{"formula": "Bi2InS4I(010)", "sg": "C2/m, #12", "case": "3.9-Å-thick slab", "xc": "HISS+SOC", "calculated direct band gap [eV]": 2.776}
{"formula": "NbRh(100)", "sg": "Pmma, #51", "case": "13.6-Å-thick slab", "xc": "r2SCAN", "WF [eV]": 4.23}
{"formula": "Mo4S2Te3Se3", "sg": "Pm, #6", "xc": "SCAN+rVV10", "formation energy referenced to the Pmn21 phases of Mo2STe3 and Mo2SSe3 [meV atom⁻¹]": 13.36}
{"formula": "Sc2SiS", "case": "(11-20)-oriented slab, ~7 Å thick ({110} of the parent cubic lattice), outermost Sc replaced by Y", "xc": "HSE06", "WF [eV]": 3.61}
{"formula": "Li8Pb3(110)", "sg": "C2/m, #12", "case": "12.1-Å-thick slab", "xc": "optB86b-vdW", "DOS within ~0.2 eV of E_F [states/eV per atom]": 0.274}
{"formula": "SrPd4Bi2", "sg": "P42/mnm", "case": "(001) surface, 10.9 Å film", "xc": "HSE06", "WF [eV]": 3.92}
{"formula": "Sr2ZnAl3(010)", "sg": "Cm, #8", "case": "11.7-Å-thick slab", "xc": "vdW-DF-cx", "DOS within ~0.2 eV of E_F [states/eV per atom]": 0.612}
{"formula": "MgLaSn", "sg": "P4/nmm", "case": "(100) surface, 13.8 Å film", "xc": "r2SCAN", "WF [eV]": 3.41}
{"formula": "GaB3N3P", "sg": "P3m1, #156", "xc": "r2SCAN", "harmonic mean of the directional hole effective masses [m_0]": 0.345}
{"formula": "RbAg3Te2", "sg": "P-1, #2", "case": "substitutional cobalt on the silver site (CoAg) (next to 7 Ag and 3 Te), on 1 of 18 sublattice sites", "xc": "TM", "M_tot per cell [μ_B]": 2, "largest single-site spin moment (m_max) [μ_B]": 1.769}
{"formula": "CrCo2(010)", "sg": "Cmcm, #63", "case": "6.4-Å-thick slab", "xc": "optB86b-vdW+SOC", "net magnetization [μ_B/atom]": 0.42}
{"formula": "V6WO12", "sg": "R-3, #148", "case": "neutral oxygen vacancy (Vac_O) (4-fold site), supercell size: 38 atoms", "xc": "HSE06", "DOS within ~0.4 eV of E_F [states/eV per atom]": 0.051, "spin polarisation near the Fermi level [%]": 57.60, "M_tot per cell [μ_B]": 26, "largest single-site spin moment (m_max) [μ_B]": 1.828}
{"formula": "RuPt", "sg": "P4/nmm, #129", "case": "neutral ruthenium-on-platinum antisite (RuPt), supercell size: 36 atoms", "xc": "BEEF-vdW", "DOS within ~0.4 eV of E_F [states/eV per atom]": 1.004}
{"formula": "Ca2PdCuP2", "sg": "Amm2, #38", "xc": "PBEsol", "remark": "doubtful", "DOS within ~0.4 eV of E_F [states/eV per atom]": 0.267}
{"formula": "LaPdP(11-20)", "sg": "P6_3/mmc, #194", "case": "8.5-Å-thick slab", "xc": "PBEsol", "surface energy [J/m²]": 1.38}
{"formula": "Sc4Ni3PtPd4Zn2Cd2", "sg": "Fmm2", "xc": "MACE-MPA-0 (machine-learned potential)", "shear sound speed (polycrystalline) [km/s]": 1.871, "elastic Debye temperature θ_D [K]": 248.7}